Computed values

Within r²SCAN+rVV10, Ga7Cs2Te (space group P6_3mc) is found to have a V/N of 28.6 A^3/atom.
Within r2SCAN, Zr6AlN8 (space group Fm-3m) is found to have a formation enthalpy of -1.79 eV per atom.
Within r2SCAN, the (1 0 0) surface of TcGa3N4 (space group Pmn2_1) is found to have a surface energy per unit area of 1.13 J/m2.
ThBaAs2 (space group P6_3/mmc) was studied in r2SCAN, where its modulus of rigidity equals 35 GPa and its E equals 88 GPa.
Within PBEsol, Zr2HfGe (space group P4_2/n) is found to have a formation enthalpy of -0.56 eV per atom.
Within TDDFT on the F centre (PBE0, in an embedded cluster), Al6Be4O12S (space group I-43m) is found to have a band-averaged optical absorption energy of the F centre calculated with TD-DFT of 2.81 eV, a TD-DFT energy of the lowest component of the F-centre absorption band of 2.81 eV and a splitting of the F-center band components at the TD-DFT level of 0.00 eV.
Within r²SCAN+rVV10, BiNiLi (space group P6_3/mmc) is found to have a total magnetic moment per atom of 0.00 Bohr magnetons per atom.
MoSn30BaSe32 (space group P1) was studied in r²SCAN+rVV10, where its formation enthalpy equals -0.50 eV per atom.
Within r2SCAN, NiHf (space group Pnma) is found to have a √⟨v_F²⟩ of 3.37 10⁵ m/s, an a-axis plasma energy ħω_p of 3.22 eV, a plasma frequency for light polarized along b of 3.11 eV and a Drude plasma frequency for E ∥ c of 3.60 eV.
Pb2Hf3C2 (space group C2/m) was studied in r2SCAN, where its total magnetic moment per atom equals 0.00 Bohr magnetons per atom.
Within r²SCAN+rVV10, Bi3Tl5O (space group I4/mcm) is found to have a total magnetic moment per atom of 0.00 Bohr magnetons per atom.
Within r²SCANh, HfSc7PdBi7Sr16O48 (space group P-1) is found to have a V/N of 13.6 A^3/atom.
ReTaZnON3 (space group P-4m2) was studied in r2SCAN, where its ρ equals 10.23 g/cm3, its energy above the convex hull of competing phases equals 37 meV per atom and its cohesive energy equals 5.85 eV per atom.
Within r2SCAN, the (710) surface of Ca5Au2Tl4 (space group Pbam) is found to have an electron work function of 3.48 eV.
yttrium disilicate (Y2Si2O7) (space group P2/c) was studied in HSE06, where its calculated Eg^dir equals 7.01 eV.
The (0001) surface of YCsTe2 (space group P6_3/mmc) was studied in HSE06, as a correction to r²SCAN+rVV10 (remark: about 3.2 eV more on a face of like energy), where its ionization energy (HSE06) equals 1.87 eV and its electron affinity χ of the lowest-energy surface calculated with HSE06 equals -0.13 eV.
Within r2SCAN, Zr4Mg3N7 (space group I4/mmm) is found to have a formation enthalpy of -1.64 eV per atom.
Within r2SCAN, a neutral V_Ag center in AgSr2P (space group R-3m) (remark: unsure) is found to have a vacancy-induced Δμ_tot of 0.00 μ_B.
Al8CoFe2 (space group C2/m) was studied in r2SCAN, where its maximum local magnetic moment equals 1.30 μ_B, its magnetisation μ0M equals 0.00 T and its absolute value of the spin polarization at EF equals 0.00 %.
ZrSi2N4 (space group R-3m) was studied in r2SCAN, where its formation enthalpy equals -1.19 eV per atom.
BaB2S (space group P4/mmm) was studied in r²SCAN+rVV10, where its ρ equals 4.18 g/cm3, its energy above the convex hull of competing phases equals 36 meV per atom and its cohesive energy equals 5.70 eV per atom.
AlAgMg (space group Cmcm) was studied in r2SCAN, where its bulk elastic modulus equals 82 GPa.
Within r²SCAN+rVV10, barium hydride iodide (BaHI) (space group P4/nmm) is found to have a total magnetic moment per atom of 0.00 Bohr magnetons per atom.
Within r2SCAN, Au4Ta5C3 (space group R-3m) is found to have a formation enthalpy of -0.43 eV per atom.